Calculated properties

Crystal, Space group, Theory, Monolayer strain on release from the crystal [%], Layer-to-layer distance in the crystal [Å], Shortest interlayer contact distance d_min [Å]
nickel tin sulfide Ni5SnS2, "I4/mmm, #139", r2SCAN+rVV10, 0.0, 8.64, 3.54
IrSe2F, "P3m1, #156", r2SCAN+rVV10, -0.3, 6.43, 3.17
C, Fmmm, r2SCAN+rVV10, 0.0, 3.37, 3.44
molybdenum(IV) selenide, "R3m, #160", r2SCAN+rVV10, 0.0, 6.53, 3.75
Bi2Te2S, "R3m, #160", r2SCAN+rVV10, -0.5, 10.03, 3.71
strontium cobalt iridium silicide Sr2CoIrSi2, "P-4m2, #115", r2SCAN+rVV10, 0.0, 8.86, 4.46
HgGaSeBr, "P3m1, #156", r2SCAN+rVV10, -0.2, 9.30, 3.74
Ca3Ag2Sn2P4, P-3m1, r2SCAN+rVV10, 0.0, 16.96, 3.83
intermetallic SrZn, "R-3m, #166", r2SCAN+rVV10, 0.3, 7.80, 4.53
ScSbSe3, "R3m, #160", r2SCAN+rVV10, 0.3, 9.50, 3.70
InGeSe, "R-3m, #166", r2SCAN+rVV10, 0.0, 11.72, 3.90
intermetallic Ba8Pd3Pt, "R-3m, #166", r2SCAN+rVV10, 0.3, 7.37, 4.76
manganese tantalum sulfide MnTa2S5, "Cmcm, #63", r2SCAN+rVV10, 0.0, 6.33, 3.50
CaHf8S16, P-3m1, r2SCAN+rVV10, 0.0, 12.67, 3.63
intermetallic Ba8PdAu3, "R-3m, #166", r2SCAN+rVV10, 0.8, 7.33, 4.65
Mg2Ga2Se3S2, P-3m1, r2SCAN+rVV10, 0.0, 15.67, 3.97
beryllium selenide, "P4/nmm, #129", r2SCAN+rVV10, -0.2, 5.66, 3.94
ordered Zr0.25Ti0.75Se2, "R-3m, #166", r2SCAN+rVV10, 0.0, 6.29, 3.78
strontium rhodium silicide SrRhSi, "P4/nmm, #129", r2SCAN+rVV10, 0.0, 8.81, 4.45
Sb2Br9, P-3m1, r2SCAN+rVV10, 0.0, 9.21, 3.80
TlAgICl, "P3m1, #156", r2SCAN+rVV10, 3.1, 7.33, 3.65
Sc2PTe2, R-3m, r2SCAN+rVV10, -0.6, 10.10, 3.95
intermetallic Sr2RhCu, "R3m, #160", r2SCAN+rVV10, 1.5, 7.84, 4.61
rhodium ditelluride, "P-3m1, #164", r2SCAN+rVV10, -4.9, 5.41, 3.49